Formula & Symmetry & Theory & Result \\
\hline
Na$_2$RbB$_6$O$_{10}$Br & No. 62 & r2SCAN & shortest B–O bond length 1.35 Å; shortest Na–O bond length 2.29 Å; shortest Rb–O bond length 3.00 Å; shortest Na–Br bond length 3.09 Å \\
InSn2Bi & P4/mmm & r2SCAN+rVV10 & mean atoms-in-molecules (AIM) charge on In 0.15 e; mean atoms-in-molecules (AIM) charge on Sn 0.01 e; mean atoms-in-molecules (AIM) charge on Bi -0.18 e \\
ZnTa$_4$Si & No. 124 & r2SCAN & L* (CIELAB colour) 78; a* coordinate in CIELAB color space -2; b* 2; CIE 1976 a,b chroma 3 \\
C₁₆H₂₁ClNRu & P-1, no. 2 & r2SCAN+rVV10 & Bader volume averaged over N sites 10.6 Å3; Bader volume averaged over H sites 6.4 Å3; Bader volume averaged over Ru sites 14.6 Å3; Bader volume averaged over C sites 9.8 Å3; Bader volume averaged over Cl sites 30.2 Å3 \\